Simulation summary

Within PBE+D3(BJ), a sheet of 4Hb-tantalum(IV) selenide (3 layers) is found to have a WF of 4.7 eV. A (010) slab of Si$_{2}$P$_{2}$O in Cmc2$_{1}$ (12.7 Å film) was studied in PBE0@PBE, where its calculated band-gap energy equals 2.5 eV.